Simulation summary

- Ba₂MgZn₅ intermetallic in P1: DFT (r2SCAN) Mg-site Vzz 0.97 ×10²¹ V/m², EFG asymmetry parameter η at the Mg site 0.34, absolute value of eQV_zz/h at the magnesium nucleus 4.65 MHz, highest ν_NQR(Mg) 1.36 MHz
- ThRuIn in C2/m: DFT (r2SCAN) R(450 nm) 47 %, R(550 nm) 51 %, R(633 nm) 52 %, R(650 nm) 52 %
- Ti₂MoZn intermetallic in P4/mmm: DFT (r2SCAN) ε2^inter(3 eV) 22, ε2^inter(5 eV) 8.1
- Ti₆RhSn₂ intermetallic in P6̄2m, 119Sn Mössbauer spectrum: DFT (r2SCAN) isomer shift (IS) at the Sn site relative to CaSnO₃ or SnO₂ 1.72 mm/s, quadrupolar splitting for Sn -1.55 mm/s, Sn-site Vzz 18.7 ×10²¹ V/m², EFG asymmetry parameter η at the Sn site 0.00
- Rb₄AsCl in I4₁/amd: r²SCAN+rVV10 shifted to the HSE06 gap RI at 589 nm (polarization ⊥ c) 2.46, refractive index n in the crystallographic c direction at λ = 589 nm 2.05
- barium lanthanum ruthenium oxide Ba₂LaRuO₆ in R3̄: GW (G₀W₀@r²SCAN) calculated smallest valence-to-conduction band separation at the same k-point 2.32 eV, quasi-particle pole strength at the valence band top 0.73, quasiparticle weight at the conduction band minimum 0.74
- Sr2MnRhO6 in I4/m: r²SCAN+U strontium 4d density of states at the Fermi energy per eV per strontium atom 0.043, manganese 3d density of states at the Fermi energy per eV per manganese atom 0.22, rhodium 4d density of states at the Fermi energy per eV per rhodium atom 1.71, oxygen 2p density of states at the Fermi energy per eV per oxygen atom 0.28
- La₆Mg₅In intermetallic in Cmmm: DFT (r2SCAN) ε2^inter(3 eV) 10, ε2^inter(5 eV) 4.7